- amorphous In-Ga-Zn oxide (In:Ga:Zn = 1:2:1), O atom (neighbours Ga at 1.83 Å (which has 4 O), Ga at 1.85 Å (3 O), Zn at 2.04 Å (4 O); 2.93 Å from the defect) at an O vacancy (charge +1; the missing O was bonded to 1 In and 2 Ga; nearest metals Ga at 1.8 Å, Ga at 2.3 Å, In at 3.3 Å, In at 3.3 Å and Ga at 3.5 Å): HSE06 on r²SCAN geometries (remark: a learned potential made the glass; this form is never the stable one in HSE06) s-like net spin within the atom's PAW radius 0.005 electrons, atomic p spin population (PAW sphere) 0.048 electrons
- amorphous InGaZnO4 of low density (5.24 g/cm³), O atom (neighbours In at 2.05 Å (which has 3 O), In at 2.05 Å (5 O), In at 2.14 Å (5 O); 2.2 Å from the defect) at an O vacancy (charge +1; the missing O was bonded to 3 In and 1 Zn; nearest metals In at 1.6 Å, In at 2.0 Å, In at 2.8 Å, Zn at 2.8 Å and Zn at 3.3 Å): LAK on r²SCAN geometries (remark: a learned potential made the glass; this form is never the stable one in HSE06) s-like net spin within the atom's PAW radius 0.004 electrons, atomic p spin population (PAW sphere) 0.060 electrons
- In-Ga-Zn oxide (amorphous, 1:1:4 metal atomic ratio), In atom (neighbours O at 2.11, 2.12, 2.13, 2.25 and 2.25 Å; nearest metal Ga at 3.25 Å; 4.98 Å from the defect) at an O vacancy (charge +1; the missing O was bonded to 4 Zn; nearest metals Zn at 1.9 Å, Zn at 1.9 Å, Zn at 2.7 Å, Zn at 2.7 Å and Zn at 3.4 Å): r2SCAN (remark: a learned potential made the glass; it may ionize in a larger cell; this form is never the stable one in HSE06) s-like net spin within the atom's PAW radius 0.003 electrons, atomic p spin population (PAW sphere) 0.002 electrons, nd↑ − nd↓ in the atom's PAW sphere 0.000 electrons
- a-Ga₂O₃, Ga atom (neighbours O at 1.87, 1.90, 1.93, 1.96 and 1.99 Å; nearest metal Ga at 2.90 Å; 4.67 Å from the defect) at an O vacancy holding one H (charge 0; as H on metal; the missing O was bonded to 3 Ga; nearest metals Ga at 1.7 Å, Ga at 1.9 Å, Ga at 2.5 Å, Ga at 3.3 Å and Ga at 3.3 Å): LAK on r²SCAN geometries (remark: a learned potential made the glass; this form is never the stable one in HSE06) s-like net spin within the atom's PAW radius 0.005 electrons, atomic p spin population (PAW sphere) 0.004 electrons, nd↑ − nd↓ in the atom's PAW sphere 0.001 electrons
- amorphous Ga-Zn oxide (Ga:Zn = 1:2), Zn atom (neighbours O at 1.94, 1.95, 1.98 and 2.17 Å; nearest metal Ga at 3.01 Å; 5.29 Å from the defect) at an O vacancy holding one H (charge 0; as H on metal; the missing O was bonded to 2 Ga and 1 Zn; nearest metals Zn at 1.9 Å, Ga at 2.0 Å, Ga at 2.0 Å, Zn at 2.5 Å and Ga at 3.3 Å): LAK on r²SCAN geometries (remark: a learned potential made the glass; it may ionize in a larger cell; this form is never the stable one in HSE06) s-like net spin within the atom's PAW radius 0.006 electrons, atomic p spin population (PAW sphere) 0.003 electrons, nd↑ − nd↓ in the atom's PAW sphere 0.003 electrons
- amorphous In-Zn-O with In:Zn = 2:1, In atom (neighbours O at 2.07, 2.09, 2.18 and 2.26 Å; H at 2.33 Å; nearest metal Zn at 2.84 Å; 1.97 Å from the defect) at an O vacancy holding one H (charge 0; as H on metal; the missing O was bonded to 2 In and 1 Zn; nearest metals In at 2.0 Å, In at 2.0 Å, Zn at 3.0 Å, Zn at 3.3 Å and In at 3.7 Å): r2SCAN (remark: a learned potential made the glass; it may ionize in a larger cell; this form is never the stable one in HSE06) s-like net spin within the atom's PAW radius 0.012 electrons, atomic p spin population (PAW sphere) 0.011 electrons, nd↑ − nd↓ in the atom's PAW sphere 0.004 electrons
- amorphous In-Ga-Zn oxide (In:Ga:Zn = 2:3:1), O atom (neighbours Ga at 1.96 Å (which has 4 O), Ga at 2.00 Å (5 O), Zn at 2.01 Å (4 O), In at 2.31 Å (6 O); 2.58 Å from the defect) at interstitial H (charge 0; as H on metal; nearest metals Zn at 1.9 Å, Zn at 1.9 Å, In at 2.8 Å, In at 3.0 Å and Ga at 3.2 Å): LAK on r²SCAN geometries (remark: a learned potential made the glass; this form is never the stable one in HSE06) s-like net spin within the atom's PAW radius 0.004 electrons, atomic p spin population (PAW sphere) 0.078 electrons
- In-Ga-Zn oxide (amorphous, 1:1:2 metal atomic ratio), Zn atom (neighbours O at 1.90, 1.93 and 1.98 Å; nearest metal Ga at 3.08 Å; 2.06 Å from the defect) at an O vacancy (charge +1; the missing O was bonded to 1 Ga and 3 Zn; nearest metals Ga at 1.6 Å, Zn at 2.0 Å, Zn at 2.1 Å, Zn at 2.3 Å and Zn at 3.3 Å): HSE06 on r²SCAN geometries (remark: a learned potential made the glass; this form is never the stable one in HSE06) s-like net spin within the atom's PAW radius 0.008 electrons, atomic p spin population (PAW sphere) 0.017 electrons, nd↑ − nd↓ in the atom's PAW sphere 0.008 electrons
- In-Ga-Zn oxide (amorphous, 5:1:3 metal atomic ratio), Zn atom (neighbours O at 1.95, 1.96 and 1.97 Å; nearest metal Zn at 2.69 Å; 1.88 Å from the defect) with the most spin in its sphere at an O vacancy (charge +1; the missing O was bonded to 3 In and 1 Zn; nearest metals Zn at 1.9 Å, In at 2.1 Å, In at 2.2 Å, In at 2.8 Å and Zn at 3.0 Å): LAK on r²SCAN geometries (remark: a learned potential made the glass; it may ionize in a larger cell; this form is never the stable one in HSE06) s-like net spin within the atom's PAW radius 0.060 electrons, atomic p spin population (PAW sphere) 0.051 electrons, nd↑ − nd↓ in the atom's PAW sphere 0.002 electrons
- amorphous In-Ga-O with In:Ga = 1:5, Ga atom (neighbours O at 1.88, 1.93, 1.93, 1.97 and 2.10 Å; nearest metal In at 3.11 Å; 7.08 Å from the defect) at an O vacancy holding one H (charge 0; as H on metal; the missing O was bonded to 3 Ga; nearest metals Ga at 1.8 Å, Ga at 1.8 Å, Ga at 2.4 Å, Ga at 3.4 Å and Ga at 3.5 Å): LAK on r²SCAN geometries (remark: a learned potential made the glass; this form is never the stable one in HSE06) s-like net spin within the atom's PAW radius 0.001 electrons, atomic p spin population (PAW sphere) 0.001 electrons, nd↑ − nd↓ in the atom's PAW sphere 0.001 electrons
- amorphous In-Ga oxide (In:Ga = 1:1), O atom (neighbours Ga at 1.82 Å (which has 4 O), Ga at 1.90 Å (3 O), In at 2.14 Å (4 O); 2.92 Å from the defect) at an O vacancy (charge +1; the missing O was bonded to 3 Ga; nearest metals Ga at 1.9 Å, Ga at 2.1 Å, Ga at 2.3 Å, Ga at 3.3 Å and In at 3.4 Å): LAK on r²SCAN geometries (remark: a learned potential made the glass; the structure isn't a minimum in HSE06; it may ionize in a larger cell; this form is never the stable one in HSE06) s-like net spin within the atom's PAW radius 0.008 electrons, atomic p spin population (PAW sphere) 0.042 electrons
- amorphous Ga-Zn oxide (Ga:Zn = 5:1), O atom (neighbours Ga at 1.79 Å (which has 3 O), Ga at 1.92 Å (5 O), Ga at 2.02 Å (5 O); 3.16 Å from the defect) at an O vacancy holding one H (charge 0; as H on metal; the missing O was bonded to 2 Ga and 1 Zn; nearest metals Ga at 1.8 Å, Ga at 2.0 Å, Zn at 2.4 Å, Ga at 3.1 Å and Ga at 3.1 Å): r2SCAN (remark: a learned potential made the glass; this form is never the stable one in HSE06) s-like net spin within the atom's PAW radius 0.004 electrons, atomic p spin population (PAW sphere) 0.084 electrons